Within r2SCAN+rVV10, Ni3Te2 [P21/m] is found to have a B0 of 88 GPa.